Q: What does r²SCAN give for a neutral La-site vacancy (next to 1 N and 3 O) in monoclinic Al3La3N2O6 (Cm) (supercell size: 28 atoms, reference: pure elements) (remark: doubtful: it includes the strain energy of another functional's geometry)?
A: The formation energy is 10.3 eV.

Q: What does PET-OMat-S (machine-learned potential) give for a neutral Fe-site vacancy in marcasite iron disulphide (Fe-rich limit, 48-atom supercell)?
A: The formation energy is 2.3 eV.

Task: estimate the PBE result for a neutral S-site vacancy (4-fold site) in hexagonal ScInS3 (P63/mmc) (supercell size: 30 atoms, reference: pure elements) (remark: doubtful).
Answer: formation energy 1.9 eV

Q: What does SevenNet-l3i5 (machine-learned potential) give for a neutral Sn vacancy in TiSnO4 (Pmn21) (24-atom cell, from the pure elements)?
A: The formation energy is 10.6 eV.

Task: estimate the MACE-MPA-0 (machine-learned potential) result for a neutral Ga-site vacancy in rhombohedral lithium selenogallate (LiGaSe2) (R3m) (supercell size: 28 atoms, reference: pure elements).
Answer: formation energy 2.9 eV

Task: estimate the r²SCAN result for a neutral Cu interstitial in CuAu-ordered Ga0.5Al0.5As (supercell size: 32 atoms, reference: pure elements) (remark: doubtful: it includes the strain energy of another functional's geometry).
Answer: formation energy 2.1 eV

Q: What does r²SCAN give for a neutral He interstitial in δ-molybdenum mononitride (P63mc) (N-rich limit, 32-atom supercell)?
A: The formation energy is 4.3 eV.

Q: What does vdW-DF-cx give for a neutral Se-site vacancy (site 3 of 4) in hexagonal ordered W0.75Mo0.25Se2 (P-6m2) (supercell size: 36 atoms, reference: pure elements) (remark: doubtful: it includes the strain energy of another functional's geometry)?
A: The formation energy is 3.4 eV.

Q: What does PBE give for a neutral N self-interstitial in orthorhombic Zr4CN3 (Pmmm) (supercell size: 32 atoms, reference: pure elements)?
A: The formation energy is 2.7 eV.

Task: estimate the AM05 result for neutral antisite Al on the Ga sublattice in trigonal InAlGaN3 (P3m1) (supercell size: 24 atoms, reference: pure elements) (remark: doubtful: it includes the strain energy of another functional's geometry).
Answer: formation energy -2.1 eV

Task: estimate the r²SCAN result for a neutral Cd-on-Te antisite (next to 2 Cd and 2 Zn) in MgCdZn2Te4 (P-4m2) (32-atom cell, from the pure elements) (remark: doubtful: it includes the strain energy of another functional's geometry).
Answer: formation energy 3.5 eV

Q: What does PBE give for a neutral Mn interstitial in MnAs2O6 (P-31m) (27-atom cell, from the pure elements) (remark: doubtful)?
A: The formation energy is 2.0 eV.

Q: What does LAK give for a neutral W vacancy in TiWSi4 (F222) (36-atom cell, from the pure elements) (remark: doubtful: it includes the strain energy of another functional's geometry)?
A: The formation energy is 2.9 eV.

Task: estimate the PET-OMat-S (machine-learned potential) result for a neutral W-site vacancy in trigonal NbWSe3Te (P3m1) (supercell size: 24 atoms, reference: pure elements) (remark: doubtful: it includes the strain energy of another functional's geometry).
Answer: formation energy 2.7 eV

Task: estimate the PET-OMAD-S (machine-learned potential) result for a neutral Pt vacancy (site 3 of 4) in Pt4SiGe3 (Pm) (32-atom cell, from the pure elements).
Answer: formation energy 1.6 eV

Q: What does LDA give for a neutral Li interstitial in orthorhombic ordered Si0.5Ge0.5 (Imm2) (in-plane strain: +1.2% biaxial, plane: (110), cell size: 32 atoms, μ_Si at the Si-rich limit) (remark: doubtful: it includes the strain energy of another functional's geometry)?
A: The formation energy is 0.2 eV.